Simulation summary

Calculations on the reaction As-Se + NH3 → As-NH2 + H-Se of one molecule with one As-Se bond in amorphous-phase As2Se3 (after reaction at a typical 2.41 Å bond between the As under attack (3 Se neighbors) and the leaving Se (2 As neighbors, bond angle 94°)) with r2SCAN+rVV10 (remark: a learned potential made the glass) yield a net Bader charge of the arsenic atom under attack of 0.84 e, a net Bader charge on the departing Se of -0.12 e, a net Bader charge on the reacting molecule's N of -1.27 e and a Bader charge of the transferred hydrogen of -0.04 e.